Computed values

Within DFT-HSE06, NaCl-type LaN is found to have a theoretical minimum direct band gap of 0.73 eV.